Simulation summary

When SnI2 (stannous iodide) (space group Pnma) is calculated with r2SCAN+rVV10, the volume is 38.6 Å³/atom.